Formula, Space group, System, Theory, Remark, Result
Al8SbAs7, F-43m, "Ti on Al's site, an ordered alloy, on the 16e site with 4 As neighbours at a mean 2.48 Å", r2SCAN, the spin is unsure, "N_unpaired (q = +1) 0.0; N_unpaired (q = 0) 1; N_unpaired (q = -1) 2; local magnetic moment on the Ti atom in charge state 0, within its PAW sphere 0.91 μ_B; local magnetic moment on the Ti atom in charge state -1, within its PAW sphere 1.50 μ_B"
luzonite Ga3AlAs4, P-43m, "Sb on Ga's site, an ordered alloy", r2SCAN, -, "N_unpaired (q = +2) 0.0; N_unpaired (q = +1) 1; N_unpaired (q = 0) 0.0; local magnetic moment on the Sb atom in charge state +1, within its PAW sphere 0.08 μ_B"